Calculations on gaseous Zr(NEtMe)4 (name: tetrakis(ethylmethylamido)zirconium (TEMAZ)) with ωB97X-D3(BJ) yield a shortest Zr-N distance (center to ligand) of 2.052 Å, a longest Zr-N distance (center to ligand) of 2.061 Å, a smallest N-Zr-N angle of 107 degrees and a largest N-Zr-N angle of 115 degrees.